DFT results

Calculations on SrZrGeO5 (C2/c) with r²SCAN+rVV10 yield an atomic volume of 14.0 Å³/atom.